Task: estimate the DFT (r2SCAN) result for (111) cleavage through a layer of substitutional Ga on Ir sites in Ir (iridium) in Fm-3m (Γ_Ga = 3.91 nm⁻² (1 per 4 primitive 2D cells), cell charge q = 0, cleaved between atomic planes spaced by 2.22 Å) (remark: not checked against measurements).
Answer: relaxed cleavage energy (sum over both faces) 4.70 J m-2